Calculated properties

| compound | symmetry | case | theory | result | experimental value |
|---|---|---|---|---|---|
| PbFCl-type NdSeF | - | (100) facet, 6.0 Å film | DFT-PBEsol | largest single-site spin moment (m_max) 3.032 μB | - |
| Cu2SiS3 | Cmc21 | (110) facet, 10.9 Å film | r2SCAN+D4 | E_vac − E_CBM 3.85 eV | - |
| ordered Ta0.5Nb0.5W0.5Mo0.5 | - | slab model of the (110) surface, about 9 Å thick, with Co for the outermost Mo | DFT-HSE06 | vacuum work function 4.39 eV | - |
| BiMg4K2Rb2Sb3 | I4mm | - | DFT-PBEsol | bulk elastic modulus 22 GPa | - |
| Ni2As | Fm-3m | (111) facet, 15.6 Å film | DFT (LDA) | electronic density of states near the Fermi level (within about 0.2 eV) 0.822 states/eV per atom | - |
| UNa4O5 | I4/m | (001) facet, 4.6 Å film | N12 | E_vac − E_CBM 2.09 eV | - |
| ZnSnPBi | Cc | - | PET-MAD-S 1.6 (machine-learned potential) | Θ_D (elastic) 225.6 K | - |
| LiKS | - | slab model of the (100) surface, about 13 Å thick, with Na for the outermost K | DFT-HSE06 | calculated minimum direct band gap 3.679 eV | - |
| Nb3TiZr2N6 | P3m1 | neutral N-site vacancy (site 5 of 6), 48-atom cell, from the pure elements | r2SCAN+rVV10 | formation energy 3.13 eV | - |
| InAgBaP2 | C2/m | (100) facet, 12.9 Å film | PET-OMat-S (machine-learned potential) | surface energy 0.27 J m-2 | - |
| ilmenite SnCdO3 | R-3 | Hf at the Cd position, 1 in 8 | DFT-HSE06 | calculated max. energy gap near E_F 2.333 eV; calculated energy gap between occupied and unoccupied states 0.000 eV | undoped SnCdO3 (ilmenite, R-3): band gap 3.07 eV |
| AlNi3Ta2 | P63/mmc | (10-10) facet, 8.4 Å film | v2-sregTM | vacuum work function 4.43 eV | - |